Crystal & Space group & Theory & Result \\
\hline
Fe$_{2}$(C$_{2}$O$_{4}$)(HPO$_{4}$)$_{2}$·2H$_{2}$O & No. 2 & r²SCAN+U+rVV10 & modulus of rigidity (G) 23.4 GPa; E-modulus 59.6 GPa; Poisson ratio 0.27; calculated density 2.70 g/cm³; bulk modulus of elasticity 39.8 GPa; universal anisotropy 2.9 \\
CuNbN$_{2}$ & No. 166 & r²SCAN shifted to the HSE06 gap & RI (long-wavelength limit) 3.66; high-frequency dielectric constant ε$_{∞}$ 13.4; n at 589 nm 4.34; Δn (long-wavelength limit) 0.302; refractive-index anisotropy at 589 nm 0.856; direct-transition absorption onset at α = 1 × 10⁴ cm⁻¹ 1.46 eV \\
MnGeO4 & Cmmm & r²SCAN+U shifted to the HSE06 gap & n$_{a}$(589 nm) 2.51; RI at 589 nm (along b) 2.38; refractive index n$_{c}$ at 589 nm 2.60 \\
Mg$_{9}$Ge$_{5}$ & No. 148 & r²SCAN & m* of holes parallel to the (001) plane 1.0 m0; m$_{h}$* along c 0.092 m0 \\
CuVO4 & Imma & r²SCAN+rVV10 & K$_{0}$ 107 GPa \\
LaYRu$_{2}$Si$_{2}$ & No. 99 & r²SCAN & Re ε$_{r}$ at 633 nm wavelength 5.7; dielectric loss factor ε″ at 633 nm wavelength 16 \\
KHPO3F & P21 & r²SCAN & K$_{0}$ 22 GPa \\
Pr2Cu2Cd & C2/m & r²SCAN & C$_{11}$ 76.2 GPa; C$_{12}$ 54.5 GPa; C$_{13}$ 52.3 GPa; C$_{22}$ 70.0 GPa; C$_{23}$ 42.1 GPa; C$_{33}$ 77.5 GPa \\
Zr$_{4}$AgSi$_{4}$ & No. 12 & r²SCAN & partial DOS of Zr 4d states at E$_{F}$ per eV and Zr atom 0.65; partial DOS of Ag 4d states at E$_{F}$ per eV and Ag atom 0.087; partial DOS of Si 3p states at E$_{F}$ per eV and Si atom 0.099 \\
Ca$_{2}$Rh$_{3}$Ir$_{2}$B$_{4}$ & No. 69 & r²SCAN & perceptual lightness L* 75; a* coordinate in CIELAB color space 0.00; colour coordinate b* 4; C* 4 \\
C$_{10}$H$_{4}$N$_{2}$S$_{2}$ & No. 2 & r²SCAN+rVV10 & C$_{45}$ 3.8 GPa; C$_{46}$ -2.5 GPa; C$_{56}$ -2.0 GPa \\
Nd$_{2}$Zn$_{5}$Pb & No. 63 & r²SCAN & modulus of rigidity (G) 47.8 GPa; E-modulus 118 GPa; Poisson ratio 0.23; calculated density 8.16 g/cm³; bulk modulus of elasticity 74.1 GPa; universal anisotropy 0.24 \\
Nb4FeSi3 & I4/mcm & r²SCAN & C$_{11}$ 347 GPa; C$_{12}$ 137 GPa; C$_{13}$ 102 GPa; C$_{33}$ 389 GPa; C$_{44}$ 71.5 GPa; C$_{66}$ 146 GPa \\
YFe$_{2}$Al$_{2}$C & No. 123 & r²SCAN & Curie–Weiss temperature -358 K \\
Ra$_{2}$NbF$_{8}$ & No. 8 & HSE & maximum absolute site-projected moment within Nb spheres 0.50 Bohr magnetons \\
CePo$_{2}$ & No. 129 & r²SCAN+rVV10 & DOS at E$_{F}$ with SOC 0.30 per eV per atom \\